Calculated properties

Within a learned potential (on structures that it relaxed and DFT didn't), tetragonal NbCoAl in P4₁22 (ion: Co, by: vacancy, directions: 1) is found to have a ML-potential V_Co hopping barrier E_mig for the easiest percolating pathway of 0.84 eV.